Computed values

Q: What does optB88-vdW//rev-vdW-DF2 give for Ru(PhEt)(chd) adsorbed on Ru(10-15) (PhEt: ethylbenzene, chd: 1,3-cyclohexadiene) (remark: the same calculation in rev-vdW-DF2 missed its lab check on binding energies; a bond is so stretched that an adsorbate may be little more than its pieces; some starts fell apart, so it may be short-lived)?
A: The harmonic Gibbs free energy of adsorption at 10 Pa and 200 °C is -4.00 eV, the harmonic Gibbs free energy of adsorption at 10 Pa and 300 °C is -3.69 eV and the harmonic Gibbs free energy of adsorption at 10 Pa and 400 °C is -3.39 eV.

Task: estimate the r²SCAN on r²SCAN+rVV10 geometries result for an N atom (bonded to 2 H and N, and to Hf of the surface) of intact adsorbed N2H4 on clean monoclinic HfO2(-111) surface (coverage = 0.76/nm2).
Answer: Bader charge on N in the ground state -0.88 e, final-state Bader charge of N, including the core-hole charge -0.98 e and Bader electrons gained by the adsorbate upon core-hole creation (overestimates the charge transfer) 0.22

Task: estimate the LAK on r²SCAN geometries result for an O atom (bonded to 3 Ga; 2.86 Å from the defect) at interstitial H (charge -1; as H on metal; nearest metals Zn at 1.7 Å, Ga at 1.7 Å, Zn at 2.7 Å, Ga at 3.2 Å and Ga at 3.2 Å) in InGaZnO4 (amorphous) (remark: such values missed their lab check; a learned potential made the glass; usually not the lowest form at this charge).
Answer: ¹⁷O QCC (C_Q) 3.18 MHz

Task: estimate the RPBE//r²SCAN+rVV10 result for the reaction O-Mg(C5H5)* + NH3 → O-Mg(NH2)* + CpH (co-reactant's ligand exchange; following O-H* + MgCp2 → O-Mg(C5H5)* + CpH; the grafted Mg is bonded to one O and one OH of the surface) on hydroxylated α-cristobalite SiO2(101) with 4.9 single silanols per nm² (1.63 nm² simulation cell) (remark: not checked against measurements).
Answer: E_ads of the unreacted molecule (negative = bound) -0.61 eV and reaction energy at the most stable site found, from separated reactants to separated products 0.74 eV

Task: estimate the r²SCAN+rVV10 result for a C atom (bonded to 3 H and C) of intact adsorbed butanal on p(2×1)-O/Mo(110) (0.5 ML, threefold hollow) (coverage = 0.89/nm2).
Answer: internuclear distance of the carbon-hydrogen bond 1.09 Å, d_C-C 1.52 Å and height h above the top non-H atom of the adsorbate-free slab 3.5 Å

Q: What does r²SCAN+rVV10 give for an N atom (bonded to 2 C and Zr) of intact adsorbed Zr(NEtMe)4 on pristine MgO(100) (coverage = 0.71/nm2)?
A: The internuclear distance of the nitrogen-carbon bond is 1.45 Å, the internuclear distance of the nitrogen-zirconium bond is 2.12 Å and the height h above the top non-H atom of the adsorbate-free slab is 4.8 Å.

Task: estimate the r²SCAN with HSE06 band edges result for interstitial Ti in cubic BAs (F-43m) (remark: a lower state may be missing; less sure for a partly filled d or f shell; a charge may not be stable).
Answer: transition level ε(2+/+) measured from the VBM 0.29 eV and transition level ε(2+/+) measured down from the CBM 1.54 eV